Computed values

magnesium orthosilicate (Mg$_{2}$SiO$_{4}$) (Cmc2$_{1}$), substitutional Mn impurity at the Mg site (6-fold site), sublattice concentration 1/12 by HSE12 -> calculated widest DOS gap near the Fermi level E$_{F}$ 5.649 eV, calculated energy gap between occupied and unoccupied states 5.649 eV, total magnetic moment per cell 5 μ_B, maximum site-projected spin moment 4.289 μ_B; vs experiment: undoped Mg2SiO4 (forsterite, Pnma): optical gap 7.5 eV (single crystal, onset of absorption, possibly excitonic, band gap may be higher, optical transmission)
Ca$_{2}$ClGe$_{2}$Hf$_{2}$O$_{9}$ (P1), dopants on mutually distant sites by HSE06 -> calculated widest DOS gap near the Fermi level E$_{F}$ 3.228 eV, calculated energy gap between occupied and unoccupied states 3.228 eV
B$_{2}$Cu$_{2}$O$_{6}$Sr (I4/mcm) by HSEsol (remark: not the ground state; doubtful) -> calculated widest DOS gap near the Fermi level E$_{F}$ 3.191 eV
Na2MnSiSe4 (P-4) by HSE06 -> calculated widest DOS gap near the Fermi level E$_{F}$ 3.072 eV, calculated energy gap between occupied and unoccupied states 3.072 eV, maximum site-projected spin moment 4.498 μ_B